Computed values

ordered Ge0.3125Si0.6875 (P1), (0 3 1) slab; r2SCAN (remark: may be polar); surface formation energy: 1.50 J/m^2